DFT results

HISS predicts that Ga on Si's site next to interstitial C in diamond cubic Si (space group Fd-3m) (net spin 0 μB at charge +1 and 1 μB at charge 0, in a metastable form at charge 0) (remark: it has rearranged away from the named sites; from an extrapolated curve; such values missed their lab check) has a structural relaxation energy of the q = 0 state from the atomic positions of the q = +1 state of 0.42 eV.
HISS gives N$_{i}$ in beta-trisilicon tetranitride (space group #176) (net spin 1 μB at charge -2 and 0 μB at charge -3, in a metastable form at charge -2) (remark: one charge is never the lowest (negative U); an unsure charge correction; such values missed their lab check) a structural relaxation energy of the q = -2 state from the atomic positions of the q = -3 state of 1.01 eV, a dimensionless Huang–Rhys coupling constant S for the defect relaxing in charge state -2 from its charge -3 geometry of 15, an effective vibrational quantum ħΩ at charge -2 along the generalized coordinate Q between charge states -2 and -3 of 60 meV, a structural relaxation energy of the q = -3 state from the atomic positions of the q = -2 state of 1.06 eV, a dimensionless Huang–Rhys coupling constant S for the defect relaxing in charge state -3 from its charge -2 geometry of 15 and an effective vibrational quantum ħΩ at charge -3 along the generalized coordinate Q between charge states -2 and -3 of 65 meV.
HSE06 gives F$_{C}$ in 4H-carborundum (on the quasi-cubic site of C, net spin 0 μB at charge +1 and 1 μB at charge 0) (remark: from an extrapolated curve; such values missed their lab check) a structural relaxation energy of the q = 0 state from the atomic positions of the q = +1 state of 0.42 eV and a dimensionless Huang–Rhys coupling constant S for the defect relaxing in charge state 0 from its charge +1 geometry of 10.
HSE06 gives Sn on Ga's site next to a vacancy of Ga in wurtzite GaN (space group P63mc) (net spin 3 μB at charge +1 and 2 μB at charge 0) (remark: the spin is unsure; such values missed their lab check) a structural relaxation energy of the q = +1 state from the atomic positions of the q = 0 state of 0.59 eV, a dimensionless Huang–Rhys coupling constant S for the defect relaxing in charge state +1 from its charge 0 geometry of 16, an effective vibrational quantum ħΩ at charge +1 along the generalized coordinate Q between charge states +1 and 0 of 32 meV, a structural relaxation energy of the q = 0 state from the atomic positions of the q = +1 state of 0.57 eV, a dimensionless Huang–Rhys coupling constant S for the defect relaxing in charge state 0 from its charge +1 geometry of 15 and an effective vibrational quantum ħΩ at charge 0 along the generalized coordinate Q between charge states +1 and 0 of 33 meV.
HSE06 gives Nb$_{Hf}$ in m-hafnium(IV) oxide (net spin 1 μB at charge 0 and 2 μB at charge -1) (remark: such values missed their lab check) a structural relaxation energy of the q = 0 state from the atomic positions of the q = -1 state of 0.92 eV, a dimensionless Huang–Rhys coupling constant S for the defect relaxing in charge state 0 from its charge -1 geometry of 16, an effective vibrational quantum ħΩ at charge 0 along the generalized coordinate Q between charge states 0 and -1 of 50 meV, a structural relaxation energy of the q = -1 state from the atomic positions of the q = 0 state of 0.90 eV, a dimensionless Huang–Rhys coupling constant S for the defect relaxing in charge state -1 from its charge 0 geometry of 16 and an effective vibrational quantum ħΩ at charge -1 along the generalized coordinate Q between charge states 0 and -1 of 48 meV.
HSE06 predicts that Pd on Si's site in alpha-quartz SiO2 (space group P3221) (net spin 2 μB at charge 0 and 1 μB at charge -1, in a metastable form at charge -1) (remark: the spin is unsure; a lower state was found; such values missed their lab check) has a structural relaxation energy of the q = 0 state from the atomic positions of the q = -1 state of 1.09 eV, a dimensionless Huang–Rhys coupling constant S for the defect relaxing in charge state 0 from its charge -1 geometry of 38, an effective vibrational quantum ħΩ at charge 0 along the generalized coordinate Q between charge states 0 and -1 of 22 meV, a structural relaxation energy of the q = -1 state from the atomic positions of the q = 0 state of 1.16 eV, a dimensionless Huang–Rhys coupling constant S for the defect relaxing in charge state -1 from its charge 0 geometry of 35 and an effective vibrational quantum ħΩ at charge -1 along the generalized coordinate Q between charge states 0 and -1 of 26 meV.
DD-r2SCAN predicts that Rh$_{Al}$ in corundum (aluminum(III) oxide) (net spin 0 μB at charge 0 and 1 μB at charge -1) (remark: such values missed their lab check) has a structural relaxation energy of the q = 0 state from the atomic positions of the q = -1 state of 1.64 eV, a dimensionless Huang–Rhys coupling constant S for the defect relaxing in charge state 0 from its charge -1 geometry of 22, an effective vibrational quantum ħΩ at charge 0 along the generalized coordinate Q between charge states 0 and -1 of 69 meV, a structural relaxation energy of the q = -1 state from the atomic positions of the q = 0 state of 1.70 eV, a dimensionless Huang–Rhys coupling constant S for the defect relaxing in charge state -1 from its charge 0 geometry of 24 and an effective vibrational quantum ħΩ at charge -1 along the generalized coordinate Q between charge states 0 and -1 of 64 meV.
DD-r2SCAN gives As$_{O}$ in β-gallium sesquioxide (space group #12) (on the O site with 4 Ga neighbours at a mean 2.01 Å, net spin 0 μB at charge +5 and 1 μB at charge +4) (remark: it has rearranged away from the named sites; the same atoms are lower as another defect; one charge is never the lowest (negative U); an unsure charge correction; such values missed their lab check) a structural relaxation energy of the q = +5 state from the atomic positions of the q = +4 state of 2.13 eV, a dimensionless Huang–Rhys coupling constant S for the defect relaxing in charge state +5 from its charge +4 geometry of 46, an effective vibrational quantum ħΩ at charge +5 along the generalized coordinate Q between charge states +5 and +4 of 43 meV and an effective vibrational quantum ħΩ at charge +4 along the generalized coordinate Q between charge states +5 and +4 of 31 meV.
HSE06 predicts that Va$_{Ga}$ in indium gallium zinc oxide (space group #10) (with its cations ordered, net spin 0 μB at charge -1 and 1 μB at charge -2, in a metastable form at charge -1) (remark: one charge is never the lowest (negative U); the same atoms are lower as another defect; a lower electronic state was found; such values missed their lab check) has a structural relaxation energy of the q = -1 state from the atomic positions of the q = -2 state of 0.71 eV, a dimensionless Huang–Rhys coupling constant S for the defect relaxing in charge state -1 from its charge -2 geometry of 23, an effective vibrational quantum ħΩ at charge -1 along the generalized coordinate Q between charge states -1 and -2 of 23 meV, a structural relaxation energy of the q = -2 state from the atomic positions of the q = -1 state of 0.74 eV, a dimensionless Huang–Rhys coupling constant S for the defect relaxing in charge state -2 from its charge -1 geometry of 21 and an effective vibrational quantum ħΩ at charge -2 along the generalized coordinate Q between charge states -1 and -2 of 27 meV.
HSE06 gives interstitial B in zinc-blende SiGe (space group F-43m) (an ordered alloy, net spin 0 μB at charge +1 and 1 μB at charge 0, in a metastable form at charge 0) (remark: one charge is never the lowest (negative U); such values missed their lab check) a structural relaxation energy of the q = +1 state from the atomic positions of the q = 0 state of 0.20 eV, a dimensionless Huang–Rhys coupling constant S for the defect relaxing in charge state +1 from its charge 0 geometry of 9.3, an effective vibrational quantum ħΩ at charge +1 along the generalized coordinate Q between charge states +1 and 0 of 22 meV, an effective vibrational quantum ħΩ at charge 0 along the generalized coordinate Q between charge states +1 and 0 of 17 meV and an emission FWHM at 0 K for hole capture in charge state 0 of 0.17 eV.